antipolar Pbca phase of ZrO₂, in-plane lattice fixed to the polar phase's (011) plane at 0% biaxial strain, most stable orientation of this phase by r2SCAN+rVV10 -> effective coordination number of Zr 6.8, average length of bonds to Zr 2.151 Å, effective coordination number of O 3.5, average length of bonds to O 2.149 Å
sphalerite-structure Al₀.₇₅Sc₀.₂₅N:(Zn,Zr) with 4.17 at.% Zn and 4.17 at.% Zr relative to all cations, zero stress, one Al₃₂Sc₁₂Zr₂Zn₂N₄₈ special quasirandom structure (SQS) by r2SCAN+rVV10 -> effective coordination number of Zr 4.0, average length of bonds to Zr 2.063 Å, effective coordination number of N 3.8, average length of bonds to N 1.945 Å
BaTiO₃/BaZrO₃ superlattice (perovskite structure, (111) orientation), 1 and 1 cation planes in turn, stress-free, space group Fm-3m by r2SCAN+rVV10 (remark: not checked against measurements) -> effective coordination number of Zr 6, Δr_max(Zr) from the ideal site 0.00 Å, mean Ti–X distance (X = bonded atom) 1.982 Å, shortest Ti bond length 1.982 Å, effective coordination number of Ti 6, Δr_max(Ti) from the ideal site 0.00 Å
perovskite SrZrO₃:Ga,F (1 Ga_Zr + 1 F_O per 8 f.u.), most stable arrangement identified, P1 cell fully relaxed at 0 GPa by r2SCAN+rVV10 (remark: not checked against measurements) -> effective coordination number of Zr 6, Δr_max(Zr) from the ideal site 0.13 Å, mean Ga–X distance (X = bonded atom) 2.004 Å, shortest Ga bond length 1.929 Å, effective coordination number of Ga 5.7, Δr_max(Ga) from the ideal site 0.13 Å